With r2SCAN+rVV10, we obtain for TiN(100) on top of Li3P(0001) a shortest distance across of 1.92 Å and an interface dipole of 0.951 eV.
Calculations on Co2FeAl(110) on top of LaGaO3(100) with r2SCAN+rVV10 yield a shortest distance across of 1.86 Å and an interface dipole of 0.765 eV.
With r2SCAN+rVV10, we obtain for HfSiS(001) on top of LiCl(100), lattice match 2 a shortest distance across of 3.29 Å and an interface dipole of 0.124 eV.
With r2SCAN+rVV10, we obtain for Fm-3m Au(100) on Fd-3m ZnGa2O4(110), fit 4 a shortest distance across of 2.34 Å and an interface dipole of -0.0678 eV.
With r2SCAN+rVV10, we obtain for LaCu2(10-11) on top of MgO(100), lattice match 2 a shortest distance across of 2.28 Å and an interface dipole of 1.07 eV.
Calculations on I41/amd Sn(100) on Pm-3m BaZrO3(110) with r2SCAN+rVV10 yield a shortest distance across of 2.17 Å and an interface dipole of 0.917 eV.
Calculations on hexagonal La(0001) on top of CaF2(111) with r2SCAN+rVV10 yield a shortest distance across of 2.59 Å and an interface dipole of 1.44 eV.
With r2SCAN+rVV10, we obtain for Ti(0001) on top of BaAgSb(10-10) a shortest distance across of 2.56 Å and an interface dipole of 1.06 eV.
Calculations on NiAl(111) on top of CaSb2O6(10-11) with r2SCAN+rVV10 yield a shortest distance across of 1.75 Å and an interface dipole of -0.179 eV.
With r2SCAN+rVV10, we obtain for Pt(111) on top of KPrTe2(10-14) a shortest distance across of 2.65 Å and an interface dipole of 2.02 eV.
With r2SCAN+rVV10, we obtain for Im-3m W(110) on P4/nmm TmOI(001) a shortest distance across of 2.95 Å and an interface dipole of 1.56 eV.
Calculations on CaTi2O4(001) on top of Si(110) with r2SCAN+rVV10 yield a shortest distance across of 2.83 Å and an interface dipole of -2.69 eV.
Calculations on Cmcm ScGe2(021) on F-43m ZnS(110), fit 2 with r2SCAN+rVV10 yield a shortest distance across of 2.31 Å and an interface dipole of 0.248 eV.
With r2SCAN+rVV10, we obtain for Au(111) on top of cubic CuI(111)A, lattice match 3 a shortest distance across of 2.61 Å and an interface dipole of 0.585 eV.
Calculations on I41/amd Mo2N(100) on Pnma SrHfO3(010), fit 3 with r2SCAN+rVV10 yield a shortest distance across of 2.17 Å and an interface dipole of 1.03 eV.
With r2SCAN+rVV10, we obtain for cubic GaN(110) on top of SiO2(101) [I-42d] a shortest distance across of 1.70 Å.